Calculated properties

Within r2SCAN, Cr diffusion along the (10-12)[1-210] symmetric tilt grain boundary in hcp Ru (remark: this method missed its lab check) is found to have a ΔE_sub of Cr relative to the most stable Cr state there of 0.00 eV, a relative energy of the substitutional Cr–vacancy pair on Ru sites, referenced to the most stable Cr state there of 1.57 eV and an energy of interstitial or interstitialcy Cr above the most favourable Cr configuration there of 3.05 eV. Within HSE06, interstitial N in HfZrO4 (space group Pc) (net spin 0 μB at charge +5 and 1 μB at charge +4, in a metastable form at charge +5) (remark: one charge is never the lowest (negative U); an unsure charge correction; a lower structure may be missing) is found to have a generalised configuration coordinate offset ΔQ between the +5 and +4 charge states of 3.37 amu^½ Å and a largest atom displacement on changing charge state, +5/+4 of 0.35 Å.